According to LAK on r²SCAN geometries, an In atom (with a share of the trapped electrons; neighbours O at 2.08, 2.21, 2.29 and 2.58 Å; nearest metal Ga at 2.59 Å; 3.55 Å from the defect) at interstitial H (charge -1; as a hydroxyl; nearest metals Zn at 2.4 Å, Zn at 2.5 Å, Ga at 2.5 Å, Ga at 2.5 Å and In at 2.8 Å) in amorphous InGaZnO4 (remark: such values missed their lab check, which had only other elements; a learned potential made the glass; metals trap two of the electrons, and in HSE06 such forms are almost never as stable as charge +1) has a ¹¹⁵In quadrupole coupling C_Q (eQV_zz/h) of -488 MHz and an EFG asymmetry parameter η of 0.57.